Calculations on a neutral Mg-site vacancy (V_Mg) in Al₂Mg (Fd3̄m, cubic) (48-atom supercell) with SCAN yield a density of states within about 0.4 eV of the Fermi level of 0.421 states/eV per atom.
With DFT (PBEsol), we obtain for an ordered Ta₀.₅Nb₀.₅As₀.₅P₀.₅(010) slab (Imm2, orthorhombic) (8.5 Å thick layer) a mean distance to the nearest neighbour of 2.510 Å, a distance between the film's outermost nuclei of 7.054 Å and a shortest distance between two atoms of 2.459 Å.
In the lab, MgO (rocksalt, Fm-3m) shows an electron affinity of 0.85 eV (300 K). Calculations on a MgO(001) slab (Fm3̄m, cubic) (10.4 Å thick layer) with DFT (PBE) yield an electron affinity of 1.43 eV.
With DFT (r2SCAN), we obtain for AgMo₃ (P2/m, monoclinic) a lattice constant a of 2.657 Å, a lattice constant b of 4.478 Å and a lattice constant c of 5.506 Å.